DFT results

With r²SCAN+rVV10, we obtain for Cd$_{4}$MnTeSe$_{4}$ [I$\bar{4}$, no. 82] (remark: the magnetic order is undecided) a magnetization M of 0.50 μB/atom.
Calculations on CaCN$_{2}$ [R$\bar{3}$m, no. 166] with hybrid DFT (HSE06) yield a magnetization M of 0.00 μB/atom.
Calculations on DySnSbO$_{6}$ [P312, no. 149] with DFT (r2SCAN) (remark: 4f moments left out) yield a magnetization M of 0.00 μB/atom.
With r²SCAN+rVV10, we obtain for BaGa$_{2}$Se$_{2}$S$_{2}$ [Cccm, no. 66] a magnetization M of 0.00 μB/atom.
Calculations on Ag$_{8}$MgZn$_{15}$B$_{8}$O$_{32}$ [I$\bar{4}$, no. 82] with r²SCANh yield a magnetization M of 0.00 μB/atom.
With r²SCAN+rVV10, we obtain for Pr$_{4}$C$_{2}$Br$_{5}$ [C2/m, no. 12] (remark: 4f moments left out) a magnetization M of 0.00 μB/atom.
With DFT (PBEsol), we obtain for NdMg$_{5}$Ni [Cmcm, no. 63] (remark: 4f moments left out) a magnetization M of 0.00 μB/atom.
With DFT (r2SCAN), we obtain for LiAlCl$_{4}$ [P2$_{1}$/c, no. 14] a magnetization M of 0.00 μB/atom.
Calculations on AgCuZnSiTe$_{4}$ [I$\bar{4}$, no. 82] with DFT (r2SCAN) yield a magnetization M of 0.00 μB/atom.
With DFT (r2SCAN), we obtain for Cr [Im$\bar{3}$m, no. 229] a magnetization M of 0.00 μB/atom.
Calculations on TiNb$_{2}$ [Cmcm, no. 63] with DFT (PBEsol) yield a magnetization M of 0.00 μB/atom.
With r²SCAN+U, we obtain for NaMg$_{4}$V$_{3}$O$_{12}$ [I$\bar{4}$2d, no. 122] a magnetization M of 0.00 μB/atom.
With r²SCAN+U, we obtain for CaLaCoNbO$_{6}$ [Pc, no. 7] a magnetization M of 0.00 μB/atom.
Calculations on NiIrCl6 [C2] with r²SCAN+rVV10 yield a magnetization M of 0.12 μB/atom.
Calculations on KCuZrTe3 [P21/m] with r²SCAN+rVV10 yield a magnetization M of 0.00 μB/atom.
With r²SCAN+rVV10, we obtain for PrAgAs$_{2}$ [Pnma, no. 62] (remark: 4f moments left out) a magnetization M of 0.00 μB/atom.